First-principles data

With r2SCAN+rVV10, we obtain for the ligand transfer Cl* + Hhfac → hfac* + HCl, which hands hfac to a top Mg atom (originally bonded to 5 Cl) on MgCl2(10-14) (1.56 nm² cell) (remark: the saddle may be that of another motion) a zero-point correction to the activation barrier (from the adsorbed state) of -0.11 eV and a zero-point correction to the transition-state energy (relative to the separated reactants) of -0.11 eV.

With harmonic transition-state theory on r2SCAN+rVV10//rev-vdW-DF2, we obtain for H2O(a) → OH(a) + H(a) on the Mo(110) surface with a preadsorbed bromine density of 6.2 atoms/nm² (1.12 nm² cell) (remark: the same calculation in rev-vdW-DF2 missed its lab check on clean surfaces' barriers; any barrier to entering the layer is left out) a log10 of the reaction probability per collision from the gas (300 °C, if the layer doesn't block it) of -0.6.

With rev-vdW-DF2, we obtain for the band of the bend of SiH bonded to three O (mixed with the motion of the slab's own bonds; 16 modes per cell) on α-cristobalite SiO2(101) with 4.9 Si-H per nm² (1.6 nm² cell) (remark: not checked against measurements) an infrared intensity (per cell, field normal to the surface) of 52 km/mol.

Calculations on a Zn atom (bonded to 4 O at 1.89 to 2.12 Å) in amorphous InGaZnO4 generated with a cooling rate of 3 K/ps (defect-free, quenched sample 4) with r2SCAN with semicore states (remark: such values missed their lab check; a learned potential made the glass; the sign means little, as η is near 1) yield a quadrupole coupling C_Q of ⁶⁷Zn of 32.5 MHz.

With r2SCAN+rVV10//rev-vdW-DF2, we obtain for the elementary step SiBrCl2* + * → SiBrCl* + Cl* on Mo3Si(110) with Si termination (remark: the same calculation in rev-vdW-DF2 missed its lab check) an activation barrier from the adsorbed reactant of 0.41 eV.

With ωB97M-V/C-PCM//B3LYP-D4, we obtain for neutral Ge–O bond hydrolysis in GeCl2(OH)–OGeH3 (GeO2 cluster model) in water (3 further explicit waters, in pure water, associative path) (remark: this method missed its lab check; in ωB97M-V/SMD it lies below a neighboring minimum, so is no barrier from that side) a Gibbs energy of the third transition state relative to the separated reactants (H transfer, 25 °C) of 20.7 kJ/mol.

Calculations on B on Si's site in HfSiO4 in I41/amd (charge +1, spin 1, about C2v symmetry, nucleus: Hf with 8 O at 2.05 to 2.32 Å, 2.32 Å from the atom with the most spin, mean of 2 alike) with HSE (remark: a lower, rearranged state exists) yield a net spin on the atom (in its Voronoi cell) of -0.007 electrons, a net p spin on the atom (in its PAW sphere) of -0.001 electrons and a net d spin on the atom (in its PAW sphere) of -0.006 electrons.

Calculations on a Ga atom (with a share of the trapped electrons; neighbours O at 1.88, 1.96 and 1.99 Å; nearest metal Ga at 2.41 Å; 1.9 Å from the defect) at an O vacancy holding one H (charge -1; as H on metal; the missing O was bonded to 3 Ga; nearest metals Ga at 1.7 Å, Ga at 1.9 Å, Ga at 2.3 Å, Ga at 3.4 Å and Ga at 3.6 Å) in amorphous Ga2O3 with r²SCAN (remark: such values missed their lab check; a learned potential made the glass; metals trap two of the electrons, and in HSE06 such forms are almost never as stable as charge +1; the sign means little, as η is near 1) yield a quadrupole coupling C_Q of ⁷¹Ga of -29.7 MHz and a field-gradient asymmetry η of 0.94.

With B2GP-PLYP-D3(BJ)//ωB97X-D3(BJ), we obtain for cleavage of the CCl3–O bond in gas-phase CCl3O (parent molecule: trichloromethoxy radical) (remark: not checked against measurements) a bond dissociation energy at 0 K of 3.47 eV.

Calculations on Ir_6 cluster supported on a WS2 monolayer (lowest heaped or upright form) with r2SCAN+rVV10 yield a shortest Ir-Ir distance within the cluster of 2.34 Å, a shortest distance to a surface S atom of 2.19 Å, a net Bader charge on the cluster of 0.27 e, a net Hirshfeld spin moment on the cluster of 3.8 μB and an adhesion energy against the free cluster frozen in this shape (positive if bound) of 5.04 eV.

Calculations on the reactant complex of the gas-phase ligand exchange Ru(EtCp)2 + AlCl3 → Ru(EtCp)Cl + Al(EtCp)Cl2 (singlet) with ωB97X-D3(BJ) yield an entropy at 298 K and 1 bar relative to the separated reactants of -172.8 J/(mol K) and a total Hirshfeld charge on the first reactant's atoms of 0.32 e.

With RPBE on r2SCAN+rVV10 geometries, we obtain for an orthorhombic (Pca2_1) Hf0.5Zr0.5O2(001) ferroelectric capacitor with Mo(110) electrodes at zero bias (8 cation planes thick, ordered alloy, bcc Mo strained to fit the film, abrupt single-domain model, polarization counted from cubic fluorite, with 1/2 O added and 1/2 H added for each outermost cation at its top interface, polarized away from the top interface) (remark: not checked against measurements) an out-of-plane electric field in the film (negative if it opposes the polarization) of -2.1 MV/cm.

With scalar-relativistic LDA, we obtain for the sulfur–mercury neutral-atom pair in isolation (lowest electronic state found, spin-unrestricted) (remark: unlike r2SCAN's) a net number of unpaired spins (2.4 Å apart) of 0.00.

Calculations on the reaction H2* → 2 H* on Si-terminated tetragonal MoSi2(112) precovered with 16.9 Si per nm² (1.24 nm² cell) with harmonic transition-state theory on optB88-vdW//rev-vdW-DF2 (remark: the same calculation in rev-vdW-DF2 missed its lab check on clean surfaces' barriers; the surface itself rearranges; the layer rearranges into a lower form than its reference; the layer has a lower arrangement that the search missed; counts from the reactant's rearranged layer) yield a log10 of the forward rate constant in s⁻¹ (200 °C) of 3.1, a log10 of the forward rate constant in s⁻¹ (300 °C) of 4.3, a log10 of the forward rate constant in s⁻¹ (400 °C) of 5.2 and a log10 of the backward rate constant in s⁻¹ (300 °C, per site at unit coverages) of -5.1.

Calculations on the reactant complex of the gas-phase reaction Ru(dmbd)(CO)2 + SiH3NHSiH3 → RuH(N(SiH3)2)(dmbd)(CO)2 (singlet; second reactant: a molecular model of an imide bridge; surface modeled: silicon nitride; dmbd: 2,3-dimethylbutadiene) with PBE0-D3(BJ)//ωB97X-D3(BJ) (remark: not checked against measurements) yield an enthalpy at 298 K relative to the separated reactants of -117.7 kJ/mol.

With harmonic transition-state theory on r2SCAN+rVV10//rev-vdW-DF2, we obtain for cyclo[C(CCH)CHCH(O)CHCH]* → cyclo[C(CC)CHCH(O)CHCH]* + H* on Ru(10-11) (remark: the same calculation in rev-vdW-DF2 missed its lab check on barriers) a log10 of the forward rate constant in s⁻¹ (200 °C) of 6.7, a log10 of the forward rate constant in s⁻¹ (300 °C) of 7.8, a log10 of the forward rate constant in s⁻¹ (400 °C) of 8.6 and a log10 of the backward rate constant in s⁻¹ (300 °C, per site at unit coverages) of 5.4.

Calculations on one added water molecule (whole or as two hydroxyls) in amorphous In-Ga oxide (In:Ga = 1:1) (at a site beside a void where it rests at charge 0 as two hydroxyls, with O bonded to In at 2.16 Å, In at 2.16 Å, Ga at 2.17 Å, and O bonded to Ga at 2.09 Å, In at 2.18 Å) with HSE06 (relaxed in HSE06) (remark: a learned potential made the glass; not checked against measurements, and a related check on crystals missed; one site in one model) yield an energy as two hydroxyls less that as the whole molecule of -0.08 eV.

With r2SCAN on r2SCAN+rVV10 geometries, we obtain for a surface Si atom (bonded to 3 Si, and to O of the adsorbate; 0.7 Å below the adsorbate-free surface's top heavy atom) beside intact adsorbed SOCl2 on Si(100)-p(2×2) (clean, buckled dimers) (coverage 0.85 per nm²) (remark: at best metastable, as a reacted form is lower; a bond of the surface opens) a Bader charge of Si (ground state) of 0.71 e and a Bader charge of Si (with the core hole, counting its charge) of -0.40 e.

With binary-encounter-Bethe (BEB) theory on Hartree-Fock orbitals with an ωB97M-V threshold, we obtain for gaseous Si2H5(NiPr2) (name: (diisopropylamino)disilane) (remark: not checked against measurements) a total electron-impact ionization cross section at 50 eV of 24.6 Å², a total electron-impact ionization cross section at 70 eV of 25.8 Å², a total electron-impact ionization cross section at 100 eV of 24.9 Å², a total electron-impact ionization cross section at 200 eV of 19.4 Å², a total electron-impact ionization cross section at 500 eV of 11.2 Å² and a total electron-impact ionization cross section at 1000 eV of 6.75 Å².

Calculations on layered hexagonal (held flat) GaN with As on 8.33% of the anion sites (stress-free, Ga48N44As4 cell) with DFT-LDA (remark: the same calculation in HSE06 missed its lab check) yield a theoretical band gap (counting any defect levels) of 1.17 eV.

With PBE0-D3(BJ)//ωB97X-D3(BJ), we obtain for the gas-phase dissociative electron attachment e⁻ + Sn(OH)(dmap) → Sn(dmap)⁻ (rearranged) + OH (dmap: 1-dimethylamino-2-propoxo) (remark: not checked against measurements) a thermochemical threshold energy at 0 K of 3.64 eV.

Calculations on a Ti dopant on a Si site (TiSi) in sinoite (disilicon dinitride oxide) (in its lowest form at each charge) with r²SCAN (remark: not checked against measurements) yield a relaxation volume (charge -1, Fermi level at the valence band top) of 13.7 Å³ and a relaxation volume (charge -1, Fermi level at the conduction band bottom) of 3.0 Å³.

Calculations on CF2 on chlorinated monoclinic HfO2(-111) with 2.3 terminal and 6.9 bridging Cl per nm² (coverage 0.76 per nm², reacted: split into CFCl (with Cl from the surface, on Hf) and F (on Hf), 1 C-F bond opened) with rev-vdW-DF2//r2SCAN+rVV10 (remark: not checked against measurements; other products may be lower) yield a reactive adsorption energy from the gas (negative if exothermic) of -0.90 eV.

With harmonic transition-state theory on optB88-vdW//rev-vdW-DF2, we obtain for Ni(C2H4)Cl* dissociation into NiCl* and C2H4* on the Al/Ni-terminated NiAl(110) surface (remark: the same calculation in rev-vdW-DF2 missed its lab check on barriers; only an estimate, as no saddle converged) a log10 of the forward rate constant in s⁻¹ (200 °C) of 5.0, a log10 of the forward rate constant in s⁻¹ (300 °C) of 6.6, a log10 of the forward rate constant in s⁻¹ (400 °C) of 7.8 and a log10 of the backward rate constant in s⁻¹ (300 °C, per site at unit coverages) of 13.0.

Calculations on monoclinic (P21/c) ZrO2 with Ge on 6.25% of the cation sites (clamped to the polar phase's (001) plane at -2% biaxial strain, in its own lowest orientation, one quasi-random Zr30Ge2O64 cell) with HSE06 on r2SCAN+rVV10 geometries (remark: not checked against measurements) yield a highest filled level relative to the polar Pca21 film's (aligned at the anions) of 0.05 eV and a lowest empty level relative to the polar Pca21 film's (aligned at the anions) of -0.33 eV.

Calculations on Sr3Ti2O7 in the Ruddlesden-Popper structure ((001) film at -3% biaxial strain, space group Ccce, the ideal Ruddlesden-Popper cell's axes a ≤ b, single domain at 0 K and fixed strain) with GGA-PBEsol (remark: the same calculation in r2SCAN+rVV10 missed its lab check) yield a permittivity between fields of ±1 MV/cm (normal to the film) of 40.5, a polarization induced by 1 MV/cm (normal to the film) of 3.50 μC/cm² and an energy density stored at 1 MV/cm (normal to the film) of 1.76 J/cm³.

Calculations on EtSH adsorbed on bare β-Si3N4(0001) (coverage 0.67 per nm², intact) with r2SCAN+rVV10 (remark: the surface is metastable, as it has a lower form; at best metastable, as a reacted form is lower in r2SCAN+rVV10) yield a net Bader charge on the adsorbate of 0.05 e and a vacuum level shift on adsorption of -0.86 eV.

With HSE06 on r2SCAN geometries, we obtain for a Zn atom (bonded to 4 O at 1.96 to 2.03 Å) in amorphous In-Ga-Zn-O (In:Ga:Zn = 4:2:3) (defect-free, quenched sample 5) (remark: such values missed their lab check; a learned potential made the glass) a quadrupole coupling C_Q of ⁶⁷Zn of -13.3 MHz.

Calculations on self-trapped holes (a peroxide at charge +2) in amorphous Ga-Zn oxide (Ga:Zn = 2:1) (on atoms within a few Å of an O site at the top of the valence band, originally bonded to Ga at 1.86 Å, Zn at 1.88 Å, Zn at 2.00 Å) with r²SCAN (remark: a learned potential made the glass; not checked against measurements, and a related check on crystals missed; a single hole may be bound too weakly; one site in one model; includes a lasting rearrangement of the glass; a lower form of another sort isn't counted; the holes would rather be in the valence band) yield a transition level below conduction band (+2/+1) of 2.27 eV, a transition level below conduction band (+1/0) of 1.87 eV, a transition level above valence band (+2/+1) of -0.62 eV and a transition level above valence band (+1/0) of -0.21 eV.

With rev-vdW-DF2//r2SCAN+rVV10, we obtain for an inhibitor layer of benzaldehyde (bound by benzaldehyde → C7H5O* + ½ H2) on clean Cu(111) (1.48 nm² cell) (remark: r2SCAN+rVV10 missed its lab check on layers' densities and losses; the full layer is unfavourable at 200 °C and 100 Pa; this layer may not form) a saturation coverage (until sites run out or further molecules gain over 0.5 eV less than the first) of 4.7 molecules per nm².

Calculations on a C atom (bonded to H and 2 C, and to 2 Co of the surface) of intact adsorbed acetylacetone (enol) on bare Co(0001) (coverage 1.19 per nm²) with r2SCAN on r2SCAN+rVV10 geometries yield a Bader charge of C (ground state) of -0.22 e, a Bader charge of C (with the core hole, counting its charge) of -1.19 e and an adsorbate's gain of Bader electrons with the core hole (which overstates the charge transfer) of 0.83.

With rev-vdW-DF2, we obtain for the reaction CHCHCHCCHCO* + O* → CCHCHCCHCO* + OH* on Ir(111) (remark: not checked against measurements) a reaction energy (each species adsorbed separately) of 0.29 eV.